Measurements on CaB2O4 (Pbcn) find a formation enthalpy of -2031 kJ/mol, or -3.007 eV/atom (orthorhombic). HSE06 gives CaB2O4 [Pbcn] a heat of formation of -2.81 eV/atom.

r2SCAN gives Sr4Sn11WO16 [P1] a heat of formation of -1.75 eV/atom.

r2SCAN gives CuGa7Si8O28 [P1] a heat of formation of -2.46 eV/atom.

r2SCAN predicts that a nitrogen interstitial in Zr3Zn2O [P4132] has an effective volume of one added nitrogen atom of 11.3 Å3 and a change in total magnetization of the cell upon insertion of one N atom of -1.23 μ_B.

r2SCAN predicts that Ti2Al [P63/mmc] has an elastic shear modulus of 76 GPa and an E-modulus of 188 GPa.

r2SCAN+rVV10 predicts that the (001) surface plane of Pb2ZnO2Cl2 [C2/m] has an ionisation energy of 5.88 eV.

r2SCAN gives the (001) surface plane of SrPdAl6 [P4/mmm] an adsorption energy of the undissociated H2 molecule with the r²SCAN meta-GGA of -0.06 eV.

r2SCAN predicts that a dilute P solute in FeSi-type CoSi has a solution energy of P of -0.42 eV, a heat of solution of phosphorus at its solubility limit of 0.68 eV, a V(cell with one P solute) − V(pristine cell) of -0.5 Å3 and a ΔH_sol(saturation) − ΔH_sol(elemental reference) of 1.11 eV.

the study of a defect (r2SCAN, against HSE06's band edges) gives a silver interstitial in protoenstatite (MgSiO3) a ΔHf of the defect at EF = E_VBM + Eg/2 in its most favorable growth limit of 3.76 eV and an interstitial formation energy at mid-gap (elemental reference) of 3.76 eV.

r2SCAN+rVV10 gives Sc3Si6N11 [P4bm] a volume per atom of 11.2 Å3/atom.

r2SCAN predicts that the (130) surface plane of Ti3SbN [Cmcm] has an adsorption energy of the undissociated H2O molecule with the r²SCAN meta-GGA of -0.79 eV.

r2SCAN+rVV10 gives MgZnTeSe [I212121] a heat of formation of -0.92 eV/atom.

HSE06 gives LiGe3SbTe5 [R3m] a total magnetic moment per atom of 0.00 Bohr magnetons per atom.

r2SCAN+rVV10 predicts that kesterite-type Cu2ZnSiTe4 has a volume per atom of 26.2 Å3/atom.

r2SCAN+rVV10 predicts that the (10-10) surface plane of In2MoO6 [P321] (remark: a learned potential puts a cut that couldn't be used 0.15 J/m² lower) has a semilocal IP of 8.34 eV and a semilocal electron affinity χ = E_vac − EC of 5.91 eV.

r2SCAN predicts that LiCa2NiN2 [Pmmm] has a total magnetic moment per atom of 0.00 Bohr magnetons per atom.

Experiment gives Li2BaSi (Pmmn) a density of 2.95 g/cm³ (experimental). r2SCAN+rVV10 gives Li2BaSi [Pmmn] a mass per unit volume of 3.04 g/cm^3, a formation energy with respect to competing phases of -21 meV per atom, a cohesive energy of the solid of 2.92 eV/atom and a N(EF) of 0.08 per eV per atom.

r2SCAN gives the (103) surface of ZrCoCu [Imma] a γ_surf of 1.98 J/m^2.

r2SCAN+U gives SrV4O8 [C2/m] a mass per unit volume of 3.93 g/cm^3 and a formation energy with respect to competing phases of 86 meV per atom.

r2SCAN gives the (112) surface plane of Mn3Al5 [I4/mmm] an electron work function of 4.19 eV.

r2SCANh gives KCuMg28Al2O32 [Cmmm] (NM calculation) a calculated band gap of 2.62 eV.

HSE06 gives ErBi2O4I [P4/mmm] (remark: 4f levels left out) a calculated band gap of 2.20 eV.

r2SCAN+rVV10 gives FeSn15Te16 [Fmm2] a heat of formation of -0.24 eV/atom.

r2SCAN+U predicts that Ni8Sn7Ge(BO3)16 [R-3] has a mass per unit volume of 5.13 g/cm^3 and a formation energy with respect to competing phases of 4 meV per atom.